compound	case	theory	remark	shear DW energy (FK model) [eV/nm]	tensile DW energy (FK model) [eV/nm]	Frenkel–Kontorova width of a tensile-type domain wall [nm]
a bilayer of WSSe (S-W-Se from the bottom) on WSSe (Se-W-S from the bottom) sliding from AbA BcB to AbA CaC stacking	at +4% biaxial strain, sites lettered from the bottom, anions in capitals	DFT-LDA	not checked against measurements	1.004	1.589	5.25
bilayer of HfSSe (Se-Hf-S from the bottom) on HfSSe (S-Hf-Se from the bottom) sliding from AbC AcB to AbC BaC stacking	bottom-up stacking notation, uppercase anions	DFT-LDA	not checked against measurements	0.690	1.086	6.78